Computed values

At the rev-vdW-DF2 level, the splitting of surface-bound Si3H8 into surface-bound SiH3SiHSiH3 and H on the Co/Si-terminated (100) face of CoSi already carrying 8.5 adsorbed chlorine atoms per square nanometer (surface cell area 1.17 nm²) (remark: this method missed its lab check on clean surfaces' barriers; the surface itself rearranges; it may split as it lands; the layer rearranges into a higher form than its reference, and a lower one may exist; the barrier may be too low, as DFT didn't follow the whole path) shows a forward activation barrier from the adsorbed reactant of 1.36 eV.
At the RPBE//rev-vdW-DF2 level, CCHCHCHCCHCHC* → CHCHCCHCHCHC* + C* on Pt(111) shows a forward activation barrier from the adsorbed reactant of 1.47 eV.
According to RPBE//rev-vdW-DF2, the reaction Ru(dmbd)(CO)3* → Ru(CO)3* + dmbd* on Al-terminated RuAl(100) precovered with 14.9 Al per nm² (1.61 nm² cell, dmbd: 2,3-dimethylbutadiene) (remark: the surface itself rearranges; an adsorbed state may be short-lived; the barrier may be far too high, as the path may not begin at the reactant's lowest pose; the layer is metastable; only an estimate, as no saddle converged; further bonds break past the saddle; the reactant is unbound in this method, so this means little) has a forward activation barrier from the adsorbed reactant of 0.34 eV.
According to r²SCAN+rVV10//rev-vdW-DF2, the reaction AlH3(N(CH3)3)* → AlH2(N(CH3)3)* + H* on Al/Ir-terminated IrAl(110) precovered with 9.8 F per nm² (1.02 nm² cell) (remark: the same calculation in rev-vdW-DF2 missed its lab check on clean surfaces' barriers; the surface itself rearranges; a bond is so stretched that an adsorbate may be little more than its pieces; the layer rearranges into a lower form than its reference; it may split as it lands; the layer has a lower arrangement that the search missed; counts from the reactant's rearranged layer; the top may be too high, as its layer is in a higher form than the reactant's; the search may have missed a lower arrangement of the layer; may include a further rebuilding of the surface) has a forward activation barrier from the adsorbed reactant of 0.60 eV.
At the optB88-vdW//rev-vdW-DF2 level, transfer of H from adsorbed Rh(Me-amd)(CO)2 to the surface, giving Rh(CH3NC(CH3)NCH2)(CO)2* and H*, on Rh(111) carrying 10.2 O per nm² (1.57 nm² cell, Me-amd: N,N'-dimethylacetamidinate) (remark: the same calculation in rev-vdW-DF2 missed its lab check on clean surfaces' barriers) shows a forward activation barrier from the adsorbed reactant of 0.73 eV.
At the r²SCAN+rVV10//rev-vdW-DF2 level, the reaction Ta(NH)F5* → Ta(NH)F4* + F* on N-terminated ε-TaN(10-11) (remark: the same calculation in rev-vdW-DF2 missed its lab check) shows a forward activation barrier from the adsorbed reactant of 0.13 eV.
According to rev-vdW-DF2, dissociation of adsorbed CH3N(CH2)CH2 into CH3N(CH)CH2* and H* on Al-terminated Ni2Al3(10-11) (remark: this method missed its lab check) has a forward activation barrier from the adsorbed reactant of 1.26 eV.
According to r²SCAN+rVV10//rev-vdW-DF2, the reaction Ni(iPr-dad)2* → Ni(iPr-dad)* + iPr-dad* on Ni/Si-terminated NiSi(111) precovered with 2.6 H per nm² (1.54 nm² cell, iPr-dad: 1,4-diisopropyl-1,4-diazabutadiene) (remark: the same calculation in rev-vdW-DF2 missed its lab check on clean surfaces' barriers; the layer rearranges into a higher form than its reference, and a lower one may exist; DFT didn't follow the whole path; the saddle is mainly another motion than the bond's breaking) has a forward activation barrier from the adsorbed reactant of 0.85 eV.
At the rev-vdW-DF2 level, the reaction Ru(C2H5)Cp(CO)2* → Ru(C2H4)Cp(CO)2* + H* on Ru(10-15) precovered with 11.8 H per nm² (surface cell area 1.69 nm²) (remark: this method missed its lab check on clean surfaces' barriers; the barrier may be too high, as the path starts above the reactants' lowest state) shows a forward activation barrier from the adsorbed reactant of 1.32 eV and an Ea,app (from the gas-phase reactant) of -0.74 eV.
At the r²SCAN+rVV10//rev-vdW-DF2 level, Co(CH2CHCH2)(CO)3* dissociation to Co(CH2CHCH2)(CO)2* and CO* on the Si-terminated CoSi2(111) surface at a precoverage of 6.1 Co nm⁻² (surface cell area 1.49 nm²) (remark: the same calculation in rev-vdW-DF2 missed its lab check on clean surfaces' barriers; a bond is so stretched that an adsorbate may be little more than its pieces; may include the slab's own magnetism; the barrier may be far too high, as the path may not begin at the reactant's lowest pose) shows a forward activation barrier from the adsorbed reactant of 0.79 eV.
At the rev-vdW-DF2 level, the reaction Ni(CH2CHCH2)(Cp)* → Ni(cyclo[CCHCHCHCH])(CH2CHCH2)* + H* on Ni-terminated δ-Ni2Si(100) (axes b < a < c) precovered with 22.9 Ni per nm² (1.05 nm² cell) (remark: this method missed its lab check on clean surfaces' barriers; an adsorbate's ring lies on the surface, and has nearly left its metal; an adsorbed state may be short-lived; the program warned about an electronic state) shows a forward activation barrier from the adsorbed reactant of 0.71 eV.
According to r²SCAN+rVV10//rev-vdW-DF2, the reaction Mo((CH3)3CN)2(N(CH3)2)2* → Mo((CH3)3CN)(N(CH3)2)2* + (CH3)3CN* on Si-terminated tetragonal MoSi2(112) precovered with 4.8 H per nm² (1.65 nm² cell) (remark: the same calculation in rev-vdW-DF2 missed its lab check on clean surfaces' barriers) has a forward activation barrier from the adsorbed reactant of 1.73 eV and an Ea,app (from the gas-phase reactant) of -1.52 eV.